{"compound": "one additional C atom incorporated in an amorphous TaC matrix", "system": "averaged over supercells, no ZPE correction", "method": "PBEsol on rescaled r2SCAN geometries", "remark": "not checked against measurements; the glass itself settled at a site, which makes this unsure; a cell of the glass isn't fully settled; a most stable site has a host atom moved to another place, and a lower one may have been missed; a learned potential made the glass", "Es at the most stable site per atom (diamond reference) [eV]": -0.36}
{"compound": "an extra C atom in amorphous Ta4N5", "system": "in one cell, at the most stable site, with nearby atoms Ta 2.11, Ta 2.19, Ta 2.19, Ta 2.27, Ta 2.27 Å away, without zero-point energy", "method": "PBEsol on rescaled r2SCAN geometries", "remark": "not checked against measurements; a most stable site has a host atom moved to another place, and a lower one may have been missed; a learned potential made the glass", "Es at the most stable site per atom (diamond reference) [eV]": -0.29}
{"compound": "an extra S atom in amorphous Ti37Al27C36", "system": "in one cell, at the most stable site, with nearby atoms Al 2.32, Ti 2.34, Ti 2.40, Ti 2.52, Ti 2.59 Å away, without zero-point energy", "method": "PBEsol on rescaled r2SCAN geometries", "remark": "not checked against measurements; a site's energy may be too low, if the glass itself settled; a cell of the glass isn't fully settled; a most stable site has a host atom moved to another place, and a lower one may have been missed; a learned potential made the glass", "E_sol (most stable site, per atom, vs. triplet S2 gas) [eV]": -3.08}
{"compound": "one additional C atom incorporated in an amorphous TaN matrix", "system": "single cell, most stable site, Ta neighbors at 2.10, 2.10, 2.11, 2.28, 2.34, 2.39 Å, ZPE not included", "method": "RPBE on rescaled r2SCAN geometries", "remark": "not checked against measurements; the glass itself settled at a site, which makes this unsure; a most stable site has a host atom moved to another place, and a lower one may have been missed; a learned potential made the glass", "Es at the most stable site per atom (diamond reference) [eV]": -1.09}
{"compound": "an extra F atom in amorphous W4N", "system": "in one cell, at the most stable site, with nearby atoms W 2.11, W 2.12, W 2.27 Å away, without zero-point energy", "method": "RPBE on rescaled r2SCAN geometries", "remark": "not checked against measurements; a most stable site has a host atom moved to another place, and a lower one may have been missed; a learned potential made the glass", "absorption energy per atom at the most stable site relative to F2 gas [eV]": -1.73}
{"compound": "an extra B atom in amorphous Ti35Si22N43", "system": "in one cell, at the most stable site, with nearby atoms Si 1.96, Si 1.99, Si 2.01, Si 2.28, Ti 2.45, Ti 2.73, Ti 2.78 Å away, without zero-point energy", "method": "RPBE on rescaled r2SCAN geometries", "remark": "not checked against measurements; a learned potential made the glass", "minimum solution energy over sites, per atom, relative to α-rhombohedral B [eV]": -0.39}
{"compound": "one additional He atom incorporated in an amorphous Ti35Al15N50 matrix", "system": "in one cell, at the most stable site, with nearby atoms Al 2.43, Al 2.53, N 2.63, Ti 2.70, N 2.72, Al 2.73, N 2.75, Ti 3.40 Å away, without zero-point energy", "method": "PBEsol on rescaled r2SCAN geometries", "remark": "not checked against measurements; the glass itself settled at a site, which makes this unsure; a most stable site has a host atom moved to another place, and a lower one may have been missed; a learned potential made the glass", "E_sol at the most favorable site per atom, from gaseous He [eV]": 0.38}
{"compound": "one additional He atom incorporated in an amorphous Ta36Si14N50 matrix", "system": "averaged over supercells, no ZPE correction", "method": "PBEsol on rescaled r2SCAN geometries", "remark": "not checked against measurements; a cell of the glass isn't fully settled; the glass itself settled at a site, which makes this unsure; a most stable site has a host atom moved to another place, and a lower one may have been missed; a learned potential made the glass", "E_sol at the most favorable site per atom, from gaseous He [eV]": 0.64}
{"compound": "an extra O atom in amorphous Ni50Ta50", "system": "in one cell, at the most stable site, with nearby atoms Ta 2.05, Ta 2.06, Ta 2.06, Ta 2.07 Å away, without zero-point energy", "method": "RPBE on rescaled r2SCAN geometries", "remark": "not checked against measurements; a learned potential made the glass", "E_sol (most stable site, per atom, vs. triplet O2 gas) [eV]": -3.25}